crystal; space group; system; method; calculated band gap [eV]; experiment
YScO3; Pnma; -3% uniaxial strain along [001]; HSE12s; 6.8; YScO3 (phase not stated): band gap 5.8 eV (film, co-sputtered on Ge)
V11Co; Immm; -1.2% uniaxial strain along [001]; hybrid DFT (HSE06); 0.0; -
Nb2AuC; P63/mmc, No. 194; +3% biaxial strain in the (11-20) plane, other dimensions held; DFT (PBEsol); 0.0; -
beta-tridymite silica; -; +2.4% shear strain between [1-100] and [0001]; DSH; 10.6; unstrained SiO2 (amorphous, fused silica): band gap 9.0 eV (298 K)
Si2GeC3; Cm, No. 8; Cm order with 33% unlike pairs; DFT (r2SCAN); 2.0; -
Fr2NaLiSe2; P-4m2, No. 115; +3% uniaxial strain along [100]; r²SCAN+rVV10; 2.3; -
MgZn2Te3; Imm2, No. 44; -; DD-RSH-CAM; 2.7; -
Cu2Ge2SSe3; Cmmm; on the lattice of Sn2Ge2SSe3; hybrid DFT (HSE06); 0.0; -
ordered Cd0.5Mg0.5Se; P3m1, No. 156; -; HSE06@PBE; 2.1; -
chromium(II) selenide (CrSe); Cmcm, No. 63; -; hybrid DFT (HSE06); 0.0; -
Pt4AuCu5; P4/mmm, No. 123; -; vdW-DF-C09; 0.0; -
Ba2Mg4PbSn3; P-4m2; on the lattice of Ba2Mg4GaSn3; DFT (PBEsol); 0.0; -
MoCr3Al2C2; P3m1, No. 156; -0.5% biaxial strain in the (10-10) plane; HSEsol; 0.0; -
Ag2HgSiS3Te; Cm, No. 8; +2% biaxial strain in the (010) plane; DFT (r2SCAN); 0.4; -
inverse spinel magnesium orthotitanate; Imma, No. 74; +3% biaxial strain in the (001) plane; B3LYP; 4.6; -
MgZnIn4O8; Amm2, No. 38; -; DFT (r2SCAN); 1.7; -
CaHfN2; P4/nmm, No. 129; -; MGGAC; 2.5; -
Mg2ZrPbO6; R3, No. 146; +1% biaxial strain in the (0001) plane; hybrid DFT (HSE06); 3.9; -
Ti2WSe6; C2/m; -; DFT-LDA; 0.0; -
Ir2SbAsS2; P21, No. 4; -; DFT (r2SCAN); 1.5; -
Be2BO3H; R-3c; +3% biaxial strain in the (0001) plane; DFT-LDA; 5.6; -
InGa2AlP4; P-42m, No. 111; -; HLE17; 2.0; -
Cu2CoAl3; P4/mmm, No. 123; -; DFT (PBEsol); 0.0; -
V3B4; Immm, No. 71; at 2 GPa; DFT (PBEsol); 0.0; -
Sc2TaNbO8; Pnc2, No. 30; -1.2% biaxial strain in the (001) plane; hybrid DFT (HSE06); 4.5; -
MgAl2SnO6; P-3m1; -; r²SCANh; 1.6; -
Tl2Cu2ZrSe4; C2/m; +1% biaxial strain in the (001) plane, other dimensions held; hybrid DFT (HSE06); 1.0; -
oxygen (O); P42/mnm, No. 136; at 2 GPa; sX-LDA; 5.1; -
GeSi13; Cm, No. 8; +0.8% uniaxial strain along [010]; HSE06@PBE; 1.0; -
CaSbO3; C2/m, No. 12; on the lattice of BaSbO3; M11-L; 1.7; -
C16H10ZnN4O2; P-1, No. 2; -; RS-DDH; 4.6; -
Zr6CrAs2; P-62m, No. 189; at 20 GPa; DFT (r2SCAN); 0.0; -